{"compound": "amorphous In-Ga-Zn-O (In:Ga:Zn = 1:3:2)", "system": "Zn atom (neighbours O at 1.94, 1.98, 2.09 and 2.44 Å; nearest metal In at 2.95 Å; 2.01 Å from the defect) at an O vacancy (charge +1; the missing O was bonded to 1 In, 1 Ga and 1 Zn; nearest metals Ga at 1.7 Å, Zn at 2.0 Å, In at 2.5 Å, Ga at 3.1 Å and In at 3.4 Å)", "method": "LAK on r2SCAN geometries", "remark": "not checked against measurements; a learned potential made the glass; the isotropic part lacks core polarization; this form is never the stable one in HSE06", "isotropic ⁶⁷Zn hyperfine coupling constant [MHz]": 97.0, "⁶⁷Zn hyperfine coupling A_xx (smallest-magnitude principal value) [MHz]": 88.0, "⁶⁷Zn HFC tensor principal value of intermediate magnitude [MHz]": 90.0, "principal ⁶⁷Zn hyperfine coupling constant of largest magnitude [MHz]": 114}